DFT results

We ran vdW-DF-cx on the (010) monoclinic FeNiB2 surface (P2_1/m) (film thickness 9.1 Å) (remark: doubtful: it includes the strain energy of another functional's geometry) and found that its surface energy σ is 3.4 J/m^2.

We ran PBE on the (110) tetragonal HfTi2Fe surface (P4/mmm) (film thickness 4.2 Å) (remark: doubtful: it includes the strain energy of another functional's geometry) and found that its surface energy σ is 1.7 J/m^2.

In experiments on Zn (P63/mmc), the mean surface energy is 0.83 J/m² (solid at melting point). When the (001) face-centered cubic Zn surface (film thickness 9.6 Å) is calculated with PBEsol, the surface energy σ is 1.1 J/m^2.

We ran SevenNet-0 (machine-learned potential) on the (110) cubic KNaSe surface (F-43m) (film thickness 5.2 Å) and found that its surface energy σ is 0.2 J/m^2.